DFT results

According to r2SCAN+rVV10 with HSE06 band edges, R-3 NiTiO3(0001) on R-3m GeSb2Te4(0001) (remark: this method missed its lab check) has a conduction offset (film less substrate) of 2.69 eV. At the HSE level, a random substitutional alloy of SnTe0.5Se0.5 (space group Pnma) shows a gaps to the conduction edge at other points (near k = (0, 0, 0.37)) of 1.27 eV.